DFT results

a-InGaZnO₄ with OH coverage of 6.9 nm⁻², surface Zn atom (bonded to 4 O, and to O of the adsorbate; 2.5 Å below the adsorbate-free surface's top heavy atom) beside reacted CO (turned into CHO2 (with OH from the slab, on In and Zn)), areal coverage of 0.86 per square nanometer
functional: r²SCAN on r²SCAN+rVV10 geometries
remark: one small patch, and a learned potential made the glass; the surface is metastable, as it has a lower form; other products may be lower
Zn Bader charge (ground state): 1.34 e
Bader atomic charge q(Zn) in the core-hole final state, hole charge counted: 1.95 e

hydroxylated wurtzite ZnO(0001), with 5.6 bridging OH per nm², surface Zn atom (bonded to 4 O; 1.2 Å below the adsorbate-free surface's top heavy atom; one of 3 alike) beside the adsorbed product of the step O-H* + WF6 → O-WF5* + HF, coverage 0.92 per nm²
functional: r²SCAN on r²SCAN+rVV10 geometries
remark: the slab has an unscreened polarization field; the product may have lower forms
Zn Bader charge (ground state): 1.31 e
Bader atomic charge q(Zn) in the core-hole final state, hole charge counted: 1.88 e
peak-to-peak variation of the initial-state zinc 2p3/2 shift among like atoms: 0.41 eV